Calculations on aluminum niobate (AlNbO4) [Cmmm] (+3% strain along the [100] axis, no transverse cell relaxation) with SCAN+rVV10 yield an energy relative to the unstrained cell of 16.43 meV/atom and a uniaxial stress, positive in tension of 17.20 GPa.

With PET-OMAD-S (machine-learned potential), we obtain for Ag2Sc2S3Se [C2] (-2% biaxial strain in the (001) plane) an energy relative to the unstrained cell of 2.571 meV/atom and a mean in-plane stress, positive in tension of -0.818 GPa.

Calculations on Mg2Zn2S3Te [R3m] (biaxially strained by +1.5% in the (0001) plane) with PBEsol+D3(BJ) yield an energy relative to the unstrained cell of 3.334 meV/atom and a mean in-plane stress, positive in tension of 1.619 GPa.

With DFT-PBEsol, we obtain for K2MgGeSe4 [I-42m] (+3.6% biaxial strain in the (110) plane, other dimensions held) an energy relative to the unstrained cell of 12.48 meV/atom and a mean in-plane stress, positive in tension of 1.953 GPa.